Calculated properties

## Ni8 P1 Sb2 (space group C2/m)
r2SCAN results
formation enthalpy: -0.20 eV/atom

## Pb4 S4 Se1 Zn1 (space group R3m)
r2SCAN results
formation enthalpy: -0.53 eV/atom

## Co1 Si2 Ta1 Ti1 (space group I-4m2)
SevenNet-0 (machine-learned potential) results
formation enthalpy: -0.39 eV/atom

## TiTaMo4 (space group Cmmm)
PET-OMat-S (machine-learned potential) results
formation enthalpy: -0.16 eV/atom

## MgLaLuO4 (space group Aem2)
SevenNet-l3i5+D3(BJ) (machine-learned potential) results
formation enthalpy: -3.28 eV/atom

## Co1 Ga4 Pd3 Sr2 (space group P-4m2)
r2SCAN results
formation enthalpy: -0.61 eV/atom

## Bi4 Br1 Cl1 La2 O8 (space group I4/mmm)
MACE-MPA-0 (machine-learned potential) results
formation enthalpy: -2.15 eV/atom

## Hf1 O6 Sb1 Sr2 (space group P21/c)
PBEsol results
formation enthalpy: -2.77 eV/atom

## Au8 Tl1 Zn2 (space group C2/m)
r2SCAN results
formation enthalpy: -0.09 eV/atom

## C10H5ClF2N2OS (space group P-1)
rVV10 results
formation enthalpy: -0.33 eV/atom

## Hg5 S1 Se1 Te3 (space group R3m)
SOGGA results
formation enthalpy: -0.12 eV/atom

## Cd5 Cu4 Mn1 (space group P4/mmm)
PET-OMat-S (machine-learned potential) results
formation enthalpy: 0.10 eV/atom